r2SCAN predicts that interstitial C near the interfaces of SiO2 on 4H-SiC(0001) and (000-1) (6.1 Å into the 4H-SiC from interface 2, the C face, (000-1), of 4H-SiC against SiO2, bonded to 1 C + 2 Si at charge +2, bonded to 4 Si at charge -2) (remark: one site in one model; shallow levels aren't counted; a lower state of another sort isn't counted; the defect moves or rebonds away from this site) has a trap charge state in equilibrium with EF at Ev of 4H-SiC of 2 e and a stable charge state for EF at the 4H-SiC conduction band minimum of -2 e.